PBEsol with a finer k-mesh on r²SCAN+rVV10 geometries predicts that a zero-bias MIM junction of FE Hf0.5Zr0.5O2(111) (Pca2_1) with Ru(0001) on both sides (thickness: 6 cation planes, alloy: ordered, electrodes: hcp Ru strained to the film, model: abrupt single-domain, P reference: cubic fluorite, top interface: +1/4 O per outermost cation, P direction: bottom to top) (remark: not checked against measurements; includes any change in the interface's reconstruction) has an excess-oxygen formation energy at the initially stoichiometric interface (uncorrected, chemical potential set by O2 at 0 K) of -3.14 eV per O added.
r²SCAN+rVV10 predicts that a polar Pca2_1 Hf0.5Zr0.5O2(001) slab between the Ti faces of two TiN(111) electrodes shorted together (thickness 8 cation planes, ordered alloy, NaCl-type TiN strained to the film, abrupt single-domain model, cubic fluorite as the polarization reference, top interface with 1/2 additional O per outermost cation, polarization up (toward the top)) (remark: not checked against measurements; the reference film became distorted at an interface; includes any change in the interface's reconstruction) has an excess-oxygen formation energy at the initially stoichiometric interface (uncorrected, chemical potential set by O2 at 0 K) of -5.46 eV per O added.
r²SCAN+rVV10 predicts that a w-Al0.67Sc0.33N(0001) capacitor (Al(111) electrodes, shorted, V = 0) (8 cation planes thick, ordered alloy with zigzag chains of the rarer cation, fcc Al strained to fit the film, abrupt single-domain model, with 1/3 O added for each outermost cation at its top interface, polarized away from the top interface) (remark: not checked against measurements; an electrode reconstructed; an electrode reconstructed in the reference capacitor; includes any change in the interface's reconstruction) has an excess-oxygen formation energy at the initially stoichiometric interface (uncorrected, chemical potential set by O2 at 0 K) of -4.74 eV per O added.
r²SCAN+rVV10 gives a zero-bias MIM junction of FE Hf0.5Zr0.5O2(001) (Pca2_1) with Mo(110) on both sides (single-domain ordered alloy film of 8 cation planes, atomically sharp contacts to bcc molybdenum strained to match it, P with respect to cubic fluorite, 1/2 additional oxygen per outermost cation at the upper contact, polarized toward that contact) (remark: not checked against measurements; includes any change in the interface's reconstruction) an excess-oxygen formation energy at the initially stoichiometric interface (uncorrected, chemical potential set by O2 at 0 K) of -4.55 eV per O added.
PBEsol on r²SCAN+rVV10 geometries predicts that a shorted capacitor of polar (Pca21) Hf0.5Zr0.5O2 (001) between W(110) electrodes (8 cation planes thick, ordered alloy, bcc W strained to fit the film, abrupt single-domain model, polarization counted from cubic fluorite, with 1/6 O added for each outermost cation at its top interface, polarized away from the top interface) (remark: not checked against measurements; includes any change in the interface's reconstruction) has an excess-oxygen formation energy at the initially stoichiometric interface (uncorrected, chemical potential set by O2 at 0 K) of -3.82 eV per O added.